Simulation summary

Calculations on a neutral La vacancy in La2PtPdP2 (space group P-6m2) (24-atom cell) with HSE06 yield a density of states within about 0.4 eV of the Fermi level of 0.237 states/eV per atom.

With r²SCAN, we obtain for a (010)-oriented surface of Pt7Cu5 (space group C2/m) (d_slab = 8.1 Å) a work function of 4.99 eV.

Calculations on a (110)-oriented surface of Mn4FePtNi4 (space group P4mm) (d_slab = 4.1 Å) with PBEsol yield a work function of 4.66 eV.

Calculations on Pt3ZnSb2 (space group Cmcm) with r2SCAN+rVV10+SOC yield a formation energy of -0.41 eV per atom.

With PET-OMAD-S (machine-learned potential), we obtain for Sc2AlN (space group P63/mmc) an elastic constant C44 of 61.95 GPa and a Poisson's ratio (Hill average) of 0.231.

With PBEsol, we obtain for a neutral platinum vacancy (V_Pt) in NbRh2Pt (space group P4/mmm) (32 atoms per supercell) a density of states within about 0.4 eV of the Fermi level of 0.590 states/eV per atom.

Calculations on BaCa2Sn (space group Cmcm) with HSE06 (remark: doubtful: it includes the strain energy of another functional's geometry) yield a formation energy of -0.52 eV per atom.

Calculations on K2BaTa3O9 (space group P-3m1) with HISS yield a density of states within about 0.4 eV of the Fermi level of 0.137 states/eV per atom.